ordered Zr0.5Ti0.5Te0.75Se1.25, ultrathin sheet; DFT (PBEsol); work function Φ: 5.10 eV
TaW, (100)-oriented film, about 8 Å thick, with Mo for the outermost Ta; DFT (r2SCAN); work function Φ: 3.97 eV